First-principles data

| Crystal | System | Theory | Remark | Result |
|---|---|---|---|---|
| amorphous In-Ga-Zn oxide (In:Ga:Zn = 2:1:2) | O atom (bonded to 3 In and 1 Zn; 3.79 Å from the defect) at an O vacancy holding one H (charge +1; as H on metal; the missing O was bonded to 1 In and 3 Zn; nearest metals Zn at 1.9 Å, Zn at 2.3 Å, Zn at 2.5 Å, In at 2.8 Å and Zn at 3.8 Å) | r2SCAN | not checked against measurements; a learned potential made the glass; without the cell's charged background, about 0.2 eV higher per unit of positive charge; with the core hole its sign may differ | initial-state O 1s core-level binding energy shift relative to the O average in the defect-free film -0.13 eV; O 1s binding energy shift in the initial-state approximation, relative to the same atom without the defect -0.27 eV |
| β-Si₃N₄(0001) surface with 6.0 NH₂/nm² and 6.0 NH/nm² | reaction N-H* + Hf(OMe)4 → N-Hf(OMe)3* + MeOH (first ligand exchange), A = 1.50 nm² per surface cell | RPBE//r2SCAN+rVV10 | r2SCAN+rVV10 missed its lab check on barriers; the path ends above the lowest product, and the step's own rise may be far lower | E_a,overall incl. desorption (largest energy increase from any state to a later one) 1.17 eV |
| S-for-Ni substitution at the Si-terminated NiSi₂(111) ∥ N-terminated TiN(111) CSL interface | one solute per 0.88 nm² of interface, lattice-matched at 7:12 surface cells with a 10.9° twist, mismatch strain of -2.8% and -2.8% taken up by TiN | r2SCAN | not checked against measurements; an idealized interface, with no sites tried inside the TiN; the fracture surfaces are metastable; the conductor would break within itself first | free surface segregation energy, bulk NiSi₂ substitutional site → NiSi₂ fracture surface (negative when surface-bound) -6.21 eV |
| free-standing ZrO₂ slab (parent phase: antipolar orthorhombic Pbca, orientation: (211), cation layers: 5) | 4 O replaced with 4 NH per face per 91 Å² surface unit cell, indices based on a 10.1 × 5.3 × 5.1 Å unit cell | r2SCAN on r2SCAN+rVV10 geometries | not checked against measurements; sensitive to the arrangement of H | abs(E_vac(top face) − E_vac(bottom face)) 0.00 eV |
| amorphous InGaZnO4 of low density (4.75 g/cm³) | O atom (neighbours Ga at 1.83 Å (which has 4 O), Zn at 2.03 Å (4 O), In at 2.17 Å (5 O)), defect-free, quenched sample 7, 1 eV broadening, energy scale calibrated to ZnO's measured peak | r2SCAN with half a core hole | not checked against measurements; a learned potential made the glass | O K-edge XAS cross section at the maximum of the sole peak 1.11 Mb |
| Ti diffusion along the Σ3 (111)[1-10] symmetric tilt grain boundary in fcc Ir | - | r2SCAN | this method missed its lab check | ΔE_seg (reference: most stable solute site in bulk Ir, negative = segregation favored) -0.14 eV |
| amorphous indium-zinc oxide (1:2 In:Zn) | O atom (neighbours Zn at 1.93 Å (which has 4 O), Zn at 1.96 Å (4 O), In at 2.16 Å (6 O), Zn at 2.28 Å (5 O); 3.98 Å from the defect) at an O vacancy (charge 0; the missing O was bonded to 1 In and 3 Zn; nearest metals Zn at 1.5 Å, Zn at 1.7 Å, Zn at 1.8 Å, In at 2.8 Å and In at 2.9 Å), 1 eV broadening applied, energy calibrant: measured ZnO peak | r2SCAN with a full core hole | not checked against measurements; a learned potential made the glass | O K-edge XAS cross section at the maximum of the sole peak 1.00 Mb |
| surface reaction SiClF* → SiCl* + F* over ZrSi₂(021), Si-terminated, axes c < a < b | - | harmonic transition-state theory on r2SCAN+rVV10//rev-vdW-DF2 | the same calculation in rev-vdW-DF2 missed its lab check on barriers | log10(k_f/s⁻¹) at 200 °C 4.7; log10(k_f/s⁻¹) at 300 °C 6.1; log10(k_f/s⁻¹) at 400 °C 7.1; log10 k_b (s⁻¹ per site, unit coverages) at 300 °C 3.2 |